DFT results

monoclinic GaAlS$_{3}$ (space group C2/m) | HSE06@PBE | theoretical E$_{gap}$ 2.32 eV
KLiH2O2 (space group C2) | PBE+D3(BJ) | unit-cell parameter a 6.937 Å | unit-cell parameter b 6.870 Å | D$_{calc}$ 1.752 g/cm3 | avg. NN distance r$_{NN}$ 1.383 Å | angle between the a and c axes of the conventional cell 101.4 degrees
rock-salt potassium chloride | SevenNet-0 (machine-learned potential) | G$_{Hill}$ 6.65 GPa | Young's modulus (Voigt–Reuss–Hill average) 17.09 GPa | elastic tensor component C$_{11}$ 32.38 GPa | elastic tensor component C$_{12}$ 3.68 GPa | elastic tensor component C$_{44}$ 3.74 GPa | Poisson's ratio (Hill) 0.285 [lab value: shear modulus 9.44 GPa, Young's modulus 25 GPa (cubic, 293 K, polycrystal average from single-crystal data), C11 39.8 GPa (rock-salt, single crystal, 293 K), C12 6.6 GPa (300 K), C44 6.25 GPa (single crystal, 293 K, ultrasonic), Poisson's ratio 0.27 (cubic, polycrystal, 293 K)]
KSrVO4 (space group Pnma), -1.5% biaxial strain in the (100) plane | rSCAN | theoretical minimum vertical band gap 4.117 eV
trigonal Sn$_{2}$SSe$_{3}$ (space group P-3m1) | optB88-vdW | heat of formation -0.11 eV atom⁻¹
orthorhombic Mg$_{2}$ScTa (space group Pmm2), +2.4% equibiaxial strain in (001) | PET-OMat-S (machine-learned potential) | V/N 21.5 Å³/atom
tetragonal Ca$_{2}$AlTaO$_{6}$ (space group P4/mmm) | PBEsol | theoretical E$_{gap}$ 1.75 eV
TaAsCl (space group R3m) | rev-vdW-DF2 | DOS within ~0.2 eV of E$_{F}$ 0.557 states/eV per atom | mean carrier speed at the Fermi energy 3.540 10⁵ m/s